Calculated properties

When monolayer Cl-terminated Ge(111) (one Cl per top Ge atom) after uptake of a further 6.4 Cl atoms per nm² (1.25 nm² surface cell) is calculated with r2SCAN+rVV10 (remark: a rebuilt layer, which a real surface needn't reach), the mean Bader charge before the modification (lifted surface Ge bonded to 1 Cl of the added atoms) is 0.52 e and the mean Bader charge after the modification (lifted surface Ge bonded to 1 Cl of the added atoms) is 1.02 e.